Computed values

Within BEEF-vdW, $\mathrm{Cs_{i}}^{0}$ in Cs$_2$AuBi (#63) (pure-element reservoirs, 32-atom supercell) (remark: doubtful: it includes the strain energy of another functional's geometry) is found to have an energy of formation of 1.47 eV.